Calculated properties

According to GGA-PBEsol, cubic Fr2PdH6 [Fm-3m, cubic] (at 1 GPa) (remark: without LO-TO splitting) has an ω_max(Γ) of 1955 cm^-1.
According to PBE0, Hf2TiSiC4 [P3m1] has a calculated lowest direct bandgap of 2.482 eV.
According to GGA-PBEsol, monoclinic Ca3S2BrCl [Cm, monoclinic] has a formation energy of -2.22 eV atom⁻¹.
According to r²SCAN, CdZnGeS4 [I-4] has a directionally averaged hole effective mass (harmonic mean) of 0.551 m_e.